First-principles data

Within hybrid DFT (HSE06), CuZnSn3P5 [P2_1, #4] is found to have a calculated energy band gap of 1.09 eV.

Within DFT (r2SCAN), CaCd4As3 [R-3m, #166] is found to have a calculated energy band gap of 0.00 eV.

Within DFT (r2SCAN), Th2BeAlSi2 [Imm2] is found to have a calculated energy band gap of 0.00 eV.

Within r2SCAN+D4, CuHgSCl [P2/m, #10] is found to have a calculated energy band gap of 0.87 eV. Measurements on CuHgSCl (orthorhombic) find a band gap of 1.52 eV (298 K).

LiBiS2 [R-3m, #166] was studied in G0W0 with spin-orbit coupling, where its calculated energy band gap equals 1.47 eV.

Within DFT-PBEsol, antifluorite dirhodium phosphide is found to have a calculated energy band gap of 0.00 eV. Experiment gives it a band gap of 0 eV (C1, a metal, no gap).

CsTl(NO3)2 [P-6m2] was studied in hybrid DFT (HSE06), where its calculated energy band gap equals 4.53 eV.

Within HSE06+D3, sodium trifluorozincate [Pnma, #62] is found to have a calculated energy band gap of 6.41 eV.

Within DFT (r2SCAN), Al4CO3S [Cmc2_1, #36] is found to have a calculated energy band gap of 2.57 eV.

Within hybrid DFT (HSE06), cadmium tellurate [P2/c, #13] is found to have a calculated energy band gap of 2.46 eV.

NbPtSn [F-43m, #216] was studied in DFT (r2SCAN), where its calculated energy band gap equals 0.00 eV.

Within DFT (r2SCAN), Ba2Zn3As2O2 [I4/mmm, #139] is found to have a calculated energy band gap of 0.65 eV.

Within GW (G0W0@r2SCAN), Sr2CaMgSn2 [P-4m2, #115] (start: r²SCAN) is found to have a calculated energy band gap of 0.73 eV.

Within hybrid DFT (HSE06), In2(NO2)Cl5 [C2, #5] is found to have a calculated energy band gap of 4.51 eV.

InSCl [P2_1/m, #11] was studied in hybrid DFT (HSE06), where its calculated energy band gap equals 2.63 eV.

Mo2CCl2 [P-3m1, #164] was studied in hybrid DFT (HSE06), where its calculated energy band gap equals 1.24 eV.

Within DFT (r2SCAN), NbWO5(OH) [P1] is found to have a calculated energy band gap of 2.42 eV.

Within DFT (r2SCAN), ZrO2 [P-43m] is found to have a calculated energy band gap of 4.62 eV. Experiment gives ZrO2 (phase not stated) a band gap of 5.8 eV (gate oxide).

Within hybrid DFT (HSE06), AcCuOS [Cmme, #67] is found to have a calculated energy band gap of 2.45 eV.

LiNi4Sn4Ge [P3m1, #156] was studied in DFT (r2SCAN), where its calculated energy band gap equals 0.00 eV.

BaCuSbSe3 [P2_1/m, #11] was studied in hybrid DFT (HSE06), where its calculated energy band gap equals 1.24 eV.

Na2SO3 [P-3] was studied in hybrid DFT (HSE06), where its calculated energy band gap equals 6.44 eV.

Within r2SCAN+rVV10, YIrC [P4/mmm, #123] is found to have a calculated energy band gap of 0.00 eV.

SbB3O6 [C2] was studied in hybrid DFT (HSE06), where its calculated energy band gap equals 5.25 eV.